rev-vdW-DF2//r2SCAN+rVV10 predicts that the etch step (*O)2Si(CH3)2 + H2O(g) → (*O)2Si(CH3)(OH) + CH4(g) (H2O replacing CH3) on amorphous SiO2 with 4.1 Si-CH3 per nm² (at the Si that starts bonded to O at 1.64, O at 1.65, C at 1.84 and C at 1.85 Å, whose 1.85 Å bond breaks, 1.45 nm² cell) (remark: not checked against measurements; a better way to the gas may need less; may include the release of crowding strain; one patch of a glass that a learned potential made; one site of one small amorphous model) has a desorption energy of the gas-phase product of 0.26 eV.